Calculations on a two-atom system of uncharged Ni and Pt in free space (lowest electronic state found, spin-unrestricted) with scalar-relativistic Hartree-Fock (remark: unlike r2SCAN's) yield a net unpaired electron count at an internuclear distance of 0.6 Å of 2, a net unpaired electron count at an internuclear distance of 0.7 Å of 2, a net unpaired electron count at an internuclear distance of 0.8 Å of 2, a net unpaired electron count at an internuclear distance of 0.9 Å of 2, a net unpaired electron count at an internuclear distance of 1 Å of 2 and a net unpaired electron count at an internuclear distance of 1.4 Å of 4.